F_i in an m-ZrO₂(010) stack between TiN(001) electrodes with 5.5 O/nm² in excess, within the electrode, d = 2.4 Å from interface 1, 9.2×10¹³ cm^-2 | LAK (remark: one site in one model; the defect moves or rebonds away from this site) | Bader charge of the F atom: -0.87 e
Ga3AlP4 [P-43m], F on P's site, an ordered alloy | DFT (r2SCAN) | Bader charge of the F atom (defect charge +2): -0.91 e | Bader charge of the F atom (defect charge 0): -0.93 e | Bader charge of the F atom (defect charge -2): -0.94 e
MgZn₃Se₄ [P4̄3m, cubic], fluorine replacing selenium (FSe), ordered alloy | DFT (r2SCAN) | Bader charge of the F atom (defect charge +1): -0.87 e | Bader charge of the F atom (defect charge -1): -0.90 e